Calculated properties

Sn₃MgCu₂S₈ (space group R3̄m, #166) was studied in r²SCAN, where its magnitude of C_Q(Mg) equals 0.053 MHz, its max. NQR freq. (Mg) equals 0.016 MHz, its main component V_zz of the EFG tensor at Sn equals 5.20 ×10²¹ V/m² and its η_Q(Sn) equals 0.06. Within r²SCAN, ZnSr₂AsN (space group P2₁/m, #11) is found to have a bulk modulus of 56 GPa.